r²SCAN on HSE06 geometries predicts that osmium replacing hafnium in monoclinic HfO₂ (P2₁/c, no. 14) (charge +2, spin 1, about C1 symmetry, nucleus: O with 1 Os at 1.93 Å and 2 Hf at 2.17 to 2.19 Å, 1.93 Å from the atom with the most spin) has a quadrupole coupling eQVzz/h of ¹⁷O of -5.82 MHz and a net spin on the atom (in its Voronoi cell) of 0.188 electrons.
DFT-HSE06 gives the yttrium–zinc complex (Y_Al–Zn_Al) in α-Al₂O₃ (charge 0, spin 1/2, about C1 symmetry, nucleus: O with 4 Al at 1.86 to 2.00 Å, 2.48 Å from the atom with the most spin) (remark: the sign means little, as η is near 1) a quadrupole coupling eQVzz/h of ¹⁷O of 1.33 MHz and a field-gradient asymmetry η of 0.98.